formula; symmetry; system; method; electron affinity [eV]
C5H9Cl5MoNO2(001) surface; P2_1; terminated by Cl (out of HCl), with H (out of HCl) and C beneath, from the bulk band edges; r2SCAN+rVV10; 3.84
MnFeB2O6(102) surface; P-1; O-terminated, with O and MnFeB2O2 beneath, from the bulk band edges; r2SCAN+U; 5.91
La2MgPtO6; P21/c; (010) surface, ending in 2 O over La, from the bulk band edges; HSE06; 2.31
Mn2Rb3Cl7(001) surface; I4/mmm; Cl-terminated, with Rb beneath, from the bulk band edges; r2SCAN+U+rVV10; 1.06
Ca3Ge2P4; P21/c; (010) surface, ending in Ca2P over P, from the bulk band edges; r2SCAN; 3.42
CdCu2SiTe2S2(110) surface; C2; terminated by a half-occupied layer of Cd, with S beneath, from the bulk band edges; r2SCAN; 4.12
V5Ba5O14(01-11) surface; P-3m1; Ba-terminated, with O beneath, from the bulk band edges; r2SCAN; 1.78
yttrium molybdate(100) surface; Pba2; terminated by O (out of 4 O), with O, a half-occupied layer of Y2Mo2O2, 3 O (out of 4 O) and O beneath, from the bulk band edges; HSE06; 3.55